DFT results

We ran SevenNet-0 (machine-learned potential) on V3Ta2TiC6 (P4mm) (remark: without LO-TO splitting) and found that its top optical phonon is 641 cm⁻¹. When chalcostibite copper antimony disulfide (+1.2% uniaxial strain along [100]) is calculated with TPSSh, the calculated band gap is 1.5 eV. As measured, unstrained CuSbS2 (Pnma) has a band gap of 1.5 eV. We ran PBEsol on ScTiPd4Al2 (P4/mmm) and found that its lowest optical phonon at the zone centre (negative if imaginary) is 81.11 cm⁻¹. We ran PBEsol on intermetallic TaIrZn (No. 44) and found that its energy of formation is -0.3 eV per atom. We ran PBEsol on iridium platinum nickel silicide (IrPtNiSi3) (No. 160) and found that its density of states within about 0.2 eV of the Fermi level is 0.518 states/eV per atom, its shear modulus (Hill average) is 28.94 GPa, its Young's modulus (Hill average) is 81.83 GPa, its elastic constant C11 is 192.5 GPa, its elastic constant C12 is 151.3 GPa and its elastic constant C13 is 126.9 GPa. When intermetallic TiPt4Al (No. 65) is calculated with EAM (force field) (remark: doubtful: it relaxed to a cell whose proportions differ from the given one's by over 8%), the bulk modulus is 197 GPa. When NbLi2AsO6 (No. 148) is calculated with HSE06, the volume is 9 Å³ per atom. When molybdenum titanium selenide (MoTiSe4) (No. 187) is calculated with rVV10, the lowest optical phonon at the zone centre (negative if imaginary) is 20.98 cm⁻¹. We ran r²SCAN on TaRhCo4 (F-43m) and found that its density is 11.68 g/cm³, its mean distance to the nearest neighbour is 2.490 Å, its lattice constant a is 6.660 Å and its mean distance from the Ta site to its 16 nearest neighbours is 2.792 Å. We ran HSE06 on yttrium aluminum germanide (YAlGe) (No. 63) and found that its energy of formation is -0.6 eV per atom. When Cd5S2Se3 (No. 44) is calculated with PBEsol, the energy of formation is -0.6 eV per atom. We ran r2SCAN+rVV10 on intermetallic TaRuPtCu (No. 47) and found that its energy of formation is -0.4 eV per atom. When niobium tungsten titanium oxide (NbWTiO9) (No. 156) is calculated with PBEsol (remark: doubtful: the cell isn't fully relaxed), the net moment is 0.0 μB per atom. We ran PBEsol on calcium tungsten arsenide (Ca3W2As6) (No. 139) and found that its volume is 24 Å³ per atom. We ran r²SCAN on aluminum indium tungsten oxide (AlInWO6) (No. 149) (-2% biaxial strain in the (10-10) plane) and found that its energy relative to the unstrained cell is 11.66 meV/atom and its mean in-plane stress, positive in tension is -9.062 GPa. We ran r²SCAN on Ga2Sb4N3As3 (No. 25) and found that its volume is 20 Å³ per atom. We ran r²SCAN on AgZn2AlS2O2 (Fmm2) and found that its energy of formation is -1.3 eV per atom. We ran HSE06 on intermetallic Fe2RhAu (No. 12) (remark: doubtful: the run may have ended in a false, metastable or unconverged electronic or spin state) and found that its net moment is 1.9 μB per atom. When AgZn2BO4 (I-42m) is calculated with WC, the lowest optical phonon at the zone centre (negative if imaginary) is 69.89 cm⁻¹. When Al6PAs5 (No. 156) is calculated with PET-MAD-S 1.6+D3(BJ) (machine-learned potential), the elastic constant C44 is 33.17 GPa, the Poisson's ratio (Hill average) is 0.262, the Vickers hardness (empirical estimate) is 6.246 GPa, the longitudinal speed of sound in a polycrystal is 6.024 km/s, the transverse speed of sound in a polycrystal is 3.420 km/s and the elastic Debye temperature is 402.8 K. When CaGe3S4 (No. 6) (-2.4% biaxial strain in the (010) plane) is calculated with r2SCAN+rVV10 (remark: doubtful: this method may have relaxed the cell to another structure than the given one; without LO-TO splitting), the top optical phonon is 366 cm⁻¹. When Na3AuTe2 (R-3c) is calculated with PBEsol, the bulk modulus is 21 GPa. When Sc3Cu4Si2 (P-62m) (on the lattice of Sc3Zn4Si2) is calculated with r²SCAN, the resistivity from phonons at 300 K (in the basal plane) is 35.84 μΩ cm, the resistivity from phonons at 300 K (along c) is 18.68 μΩ cm, the electron-phonon coupling constant λ is 0.351 and the electrons' mean free path at 300 K is 5.527 nm. We ran LDA on calcium beryllium phosphide (CaBe2P2) (No. 164) and found that its calculated band gap is 0.6 eV.